DFT results

r2SCAN gives Ba₃Au₂Ga₂ (Immm) an average Ba Bader charge of 1.19 e, an average Au Bader charge of -1.37 e and an average Ga Bader charge of -0.41 e.
r2SCAN+rVV10 predicts that Rb3Sc2USe6 (C2/m) has an electron occupation of the 4p subshell per selenium atom of 4.9 and a Se 4p-band center vs. VBM (occupied states) of -3.51 eV.
r2SCAN gives MoRh4Pt2 (P1) a calculated band gap of 0.00 eV.
r2SCAN gives Mg₃TiPt₂ (Fd3̄m) an imaginary dielectric function ε_2 (interband only) at 0.5 eV of 26, an imaginary dielectric function ε_2 (interband only) at 0.75 eV of 37, an imaginary dielectric function ε_2 (interband only) at 1 eV of 31, an imaginary dielectric function ε_2 (interband only) at 1.25 eV of 42, an imaginary dielectric function ε_2 (interband only) at 1.5 eV of 38 and an imaginary dielectric function ε_2 (interband only) at 2 eV of 25.
r2SCAN+rVV10 predicts that MgBi₂ (Cmcm) has an unscreened Drude plasma energy of 5.89 eV, a lowest unscreened intraband plasma energy over electric-field directions of 3.65 eV, a lowest-energy plasmon of 13.25 eV, a plasmonic quality factor −ε_1/ε_2 at 633 nm of 0.68, a fraction of incident sunlight absorbed by an opaque specimen of 30 % and a light transmittance τ_v of a 10 nm layer of 21 %.
r2SCAN+U+rVV10 gives Cs₂Fe₂Br₇ (Cm) an electron effective mass for density of states calculations of 9.9 m0, an electron effective density of states (Nc) at 300 K of 7.8e+20 cm^-3, a splitting between the lowest CB and the next like-spin CB of 0.15 eV, an E_CBM(opposite spin) − E_CBM of 2.66 eV, a hole DOS effective mass of 13 m0 and a VB effective density of states at 300 K of 1.1e+21 cm^-3.
r2SCAN gives Sr2CaRh4Sn3 (P-4m2) an abs(C_Q) for Ca of 3.31 MHz and a max. NQR freq. (Ca) of 0.710 MHz.
r2SCAN predicts that La(SeH)2Cl (P21/m) has a CBM effective mass of 1.40 m0.
r2SCAN gives Fr₂TlScF₆ (Fm3̄m) an electron effective mass for density of states calculations of 2.5 m0, an electron effective density of states (Nc) at 300 K of 1e+20 cm^-3, an energy separation between the two lowest conduction bands of 0.44 eV, a valence-band hole effective mass of 1.4 m0, a hole DOS effective mass of 3.2 m0 and a VB effective density of states at 300 K of 1.5e+20 cm^-3.
r2SCAN shifted to the HSE06 gap predicts that CaOsF₆ (R3̄) has a calculated onset–gap separation (E_onset − E_gap) of 0.05 eV, an absorption threshold for vertical transitions at α = 10 μm⁻¹ of 6.99 eV, a direct contribution to the absorption coefficient at 589 nm of 0.00 per μm and a photovoltaic efficiency limit of a 0.5 μm film from direct optical transitions of 3.0 %.
r2SCAN+U gives CeAc(BO₃)₂ (C2/c) a cell volume per atom of 13.4 Å³ per atom.
r2SCAN+rVV10 predicts that KAgMgCl₆ (C2) has an electron occupation of the 3p subshell per potassium atom of 6.0, a K 3p-band center vs. VBM (occupied states) of -11.49 eV, an electron occupation of the 4d subshell per silver atom of 9.3, an Ag 4d-band center vs. VBM (occupied states) of -4.06 eV, an electron occupation of the 3p subshell per chlorine atom of 5.6 and a Cl 3p-band center vs. VBM (occupied states) of -1.73 eV.
r2SCAN+rVV10 predicts that Rb₂HgBr₃Cl (Immm) has an electron occupation of the 4p subshell per rubidium atom of 6.0, a Rb 4p-band center vs. VBM (occupied states) of -9.80 eV, an electron occupation of the 5d subshell per mercury atom of 10, a Hg 5d-band center vs. VBM (occupied states) of -5.88 eV, an electron occupation of the 4p subshell per bromine atom of 5.7 and a Br 4p-band center vs. VBM (occupied states) of -1.51 eV.
r2SCAN predicts that Sc4MgRhCu2 (R-3m) has a Drude plasma frequency of 4.09 eV, an rms electron group velocity at E_F of 3.97 ×10⁵ m/s, a product of electrical resistivity ρ and carrier mean free path λ of 12.4 ×10⁻¹⁶ Ω m², a minimum plasma energy ħω_p of 3.61 eV, a maximum plasma frequency of 4.32 eV and a best-axis ρλ of 11.1 ×10⁻¹⁶ Ω m².
r2SCAN+rVV10 gives Ba₅Ga₂Se₈ (Cmce) an electron effective mass for density of states calculations of 0.53 m0, an electron effective density of states (Nc) at 300 K of 9.6e+18 cm^-3, an energy separation between the two lowest conduction bands of 0.23 eV, a valence-band hole effective mass of 1.4 m0, a hole DOS effective mass of 2.1 m0 and a VB effective density of states at 300 K of 7.5e+19 cm^-3.
r2SCAN predicts that Ti₃IrAl₂C (Fd3̄m) has a cell volume per atom of 13.8 Å³ per atom.